DFT results

1. AgAlSbS4 in Imma: r2SCAN formation energy per atom -0.6 eV atom⁻¹
2. C16H20CoN14S2 in P-1: r²SCAN+rVV10 formation energy per atom 0.0 eV atom⁻¹
3. Cu2ZnF6 in Pnnm: r²SCAN+U formation energy per atom -2.1 eV atom⁻¹
4. HfTi2Al3 in Cmmm: r2SCAN formation energy per atom -0.4 eV atom⁻¹
5. BaMnO2Se in Cmcm: r2SCAN formation energy per atom -2.1 eV atom⁻¹
6. La6CoNiSn2 in I4/mmm: r2SCAN formation energy per atom -0.5 eV atom⁻¹
7. AgPdBr3 in P-1: r²SCAN+rVV10 formation energy per atom -0.4 eV atom⁻¹
8. VMn4Al3 in P4/mmm: r2SCAN formation energy per atom -0.3 eV atom⁻¹
9. CsCmS4 in P4/nbm: r²SCAN+rVV10 formation energy per atom -1.4 eV atom⁻¹
10. CsMnSn3O8 in P1: r²SCAN+U formation energy per atom -2.0 eV atom⁻¹
11. Rb2Ho2HfS6 in C2/m: r²SCAN+rVV10 formation energy per atom -2.1 eV atom⁻¹
12. Cs3NaZn2F9 in P-3m1: r2SCAN formation energy per atom -2.7 eV atom⁻¹
13. LaPt2O4 in I4_1/a: r2SCAN formation energy per atom -1.8 eV atom⁻¹
14. Ti4In3 in P63/m: r2SCAN formation energy per atom -0.2 eV atom⁻¹
15. Rb2K6Au2O in P-31m: r2SCAN formation energy per atom -0.4 eV atom⁻¹
16. La2C2Te in C2/c: r2SCAN formation energy per atom -1.0 eV atom⁻¹
17. C15H14N2O2S in P-1: r²SCAN+rVV10 formation energy per atom -0.1 eV atom⁻¹
18. Cs2K2HgBi2 in R-3m: r²SCAN+rVV10 formation energy per atom -0.5 eV atom⁻¹
19. CsBr4Cl in I4_1/amd: r²SCAN+rVV10 formation energy per atom -0.8 eV atom⁻¹
20. Zr5AgSb3 in P6_3/mcm: r2SCAN formation energy per atom -0.7 eV atom⁻¹
21. Co3Zn2Ga2 in R-3m: r2SCAN formation energy per atom 0.0 eV atom⁻¹
22. Zr2Pt3Au3 in R32: r2SCAN formation energy per atom -0.8 eV atom⁻¹
23. Ca2IrZn3 in P63/mmc: r2SCAN formation energy per atom -0.4 eV atom⁻¹
24. barium triselenide (BaSe3) in C2/m: r²SCAN+rVV10 formation energy per atom -1.2 eV atom⁻¹